Simulation summary

Formula, Symmetry, Case, Theory, Softest optical mode frequency at q = 0 (negative if unstable) [cm⁻¹]
Sc2LaN, R-3m, -, PBEsol, 14.67
ZrN, P-62m, -, HSE06, 133.5
ε1-Cu3Ge, Pmmn, -1.5% uniaxial strain along [001], PBEsol, 109.9
ZnSc2Nb3, P4/mmm, keeping the Zr3Sc2Zn lattice, HSE06, 85.94